Calculated properties

Crystal & Symmetry & experiment & Functional & Result \\
\hline
B1 CdTe & - & CdTe (F-43m): cohesive energy = 96 kcal/mol (four-coordinate structure); CdTe (cubic, F-43m): density = 5.86 g/cm³ & DFT-r2SCAN & crystal density 7.08 g/cm3; decomposition energy (negative if stable) 168 meV/atom; E$_{coh}$ 2.07 eV per atom; density of states at the Fermi energy 0.42 per eV per atom \\
NbSTa & P4/nmm, no. 129 & - & DFT (LDA) & crystal density 10.55 g/cm3; density of states at the Fermi energy 0.56 per eV per atom \\
Be$_6$F$_{30}$K$_8$Li$_6$Si & P3, no. 143 & - & r2SCAN+rVV10 & crystal density 2.14 g/cm3; E$_{coh}$ 4.75 eV per atom \\
Ru2ZrGa & Fm-3m & - & DFT-r2SCAN & crystal density 9.82 g/cm3; density of states at the Fermi energy 0.885 per eV per atom \\
BrISn & Pnma, no. 62 & - & rev-vdW-DF2 & crystal density 5.31 g/cm3; decomposition energy (negative if stable) -4 meV/atom \\
BiO$_3$Pr & Pnma, no. 62 & - & DFT-r2SCAN & crystal density 7.82 g/cm3; decomposition energy (negative if stable) 87 meV/atom \\
HfRh2Pd & P4/mmm & - & DFT-PBEsol & crystal density 13.60 g/cm3; density of states at the Fermi energy 0.85 per eV per atom \\
AsF$_{12}$Na$_2$Sb & R$\bar{3}$, no. 148 & - & DFT-r2SCAN & crystal density 3.41 g/cm3; decomposition energy (negative if stable) 0 meV/atom; E$_{coh}$ 3.79 eV per atom \\
MgPt3O4 & C2/m & - & DFT-r2SCAN & crystal density 11.83 g/cm3; decomposition energy (negative if stable) 29 meV/atom; E$_{coh}$ 4.88 eV per atom; density of states at the Fermi energy 0.09 per eV per atom \\
Ge$_2$Hf$_2$Pd & I4/mmm, no. 139 & - & DFT-r2SCAN & crystal density 10.76 g/cm3; decomposition energy (negative if stable) 534 meV/atom; E$_{coh}$ 5.21 eV per atom; density of states at the Fermi energy 0.58 per eV per atom \\
Br$_2$ClLa$_2$N & Ibam, no. 72 & - & DFT-r2SCAN & crystal density 5.15 g/cm3; decomposition energy (negative if stable) -11 meV/atom; E$_{coh}$ 5.12 eV per atom \\
K$_3$NbO$_7$W & Pnnm, no. 58 & - & r2SCAN+rVV10 & crystal density 5.00 g/cm3; decomposition energy (negative if stable) 21 meV/atom; E$_{coh}$ 5.71 eV per atom \\
vacancy-ordered double perovskite Cl$_6$Cs$_2$Ti & - & density = 3.28 g/cm³ (298 K) & r2SCAN+rVV10 & crystal density 3.34 g/cm3; decomposition energy (negative if stable) -73 meV/atom; E$_{coh}$ 3.83 eV per atom \\
Li2BaSi3 & P6/mmm & - & DFT-r2SCAN & crystal density 3.52 g/cm3; E$_{coh}$ 3.45 eV per atom; density of states at the Fermi energy 0.29 per eV per atom \\
PbThTe & P4/nmm & - & DFT-PBEsol & crystal density 10.58 g/cm3; density of states at the Fermi energy 0.32 per eV per atom \\
Cu$_4$HfTe$_4$ & P$\bar{4}$3m, no. 215 & - & r2SCAN+rVV10 & crystal density 7.15 g/cm3; E$_{coh}$ 4.00 eV per atom \\